Computed values

Formula	System	Method	Remark	Rice-Wang ΔW_sep per solute, solute retained on the cleaved TaN surface (< 0 embrittling) [eV]
silver at the coincidence-lattice interface of molybdenum (110) with the nitrogen-terminated (0001) face of WC-type TaN	one solute per 1.05 nm² of interface, lattice-matched at 15:14 surface cells with a 0.4° twist, mismatch strain of 1.4% and -0.7% taken up by TaN	DFT (PBEsol)	the same calculation in r2SCAN missed its lab check; an idealized interface, with no sites tried inside the TaN; the fracture surfaces are metastable	-0.35